DFT results

KPt5(CN)11 (C2, No. 5) by DFT-r2SCAN => mass per unit volume 4.11 g/cm³, energy relative to the most stable decomposition products 180 meV atom⁻¹, E_coh per atom 5.80 eV per atom
GaCrO3 (R3c, No. 161), transition: Curie by r2SCAN+U+rVV10 fit to orders, mean field => mean-field T_C from exchange constants fitted to the energies of magnetic configurations 81 K